Computed values

Crystal, Symmetry, Functional, Remark, ω_max(Γ) [cm^-1]
Cr2NiO6Ti, "R3, No. 146", DFT-PBEsol, without LO-TO splitting, 633
Hg2MgO3, Cmc21, DFT-PBEsol, without LO-TO splitting, 558
BePb5S4Te2, "P3m1, No. 156", PET-MAD-S 1.6 (machine-learned potential), without LO-TO splitting, 399
BeMg3SeTe3, "Amm2, No. 38", MACE-MPA-0+D3(BJ) (machine-learned potential), without LO-TO splitting, 473
LaMgOP, "R-3m, No. 166", MACE-MPA-0 (machine-learned potential), without LO-TO splitting, 435
Ge2MnPtSr, "I-4m2, No. 119", MACE-MPA-0 (machine-learned potential), without LO-TO splitting, 215
Cd2LuPt, Cmcm, DFT-PBEsol, without LO-TO splitting, 159
Ba2Bi4CaNa4Sr, "C2/m, No. 12", DFT-PBEsol, without LO-TO splitting, 214
In2Mg3Pt2, "R-3m, No. 166", MACE-MPA-0 (machine-learned potential), without LO-TO splitting, 290
HfOs4Zn2Ge, P4/mmm, DFT-PBEsol, without LO-TO splitting, 259
Al6CrHf, "P4/mmm, No. 123", DFT-PBEsol, without LO-TO splitting, 353
BaBiCaF, "P4/nmm, No. 129", PET-MAD-S 1.6 (machine-learned potential), without LO-TO splitting, 225
AsC2SeTi4, "P-6m2, No. 187", MACE-MPA-0 (machine-learned potential), without LO-TO splitting, 499
CuHf2IrTi2, "P4/mmm, No. 123", DFT-PBEsol, without LO-TO splitting, 317
AlCoNiTa, "F-43m, No. 216", EAM (force field), without LO-TO splitting, 275
Ba2GeMg4O14Si3, "Pm, No. 6", MACE-MPA-0 (machine-learned potential), without LO-TO splitting, 964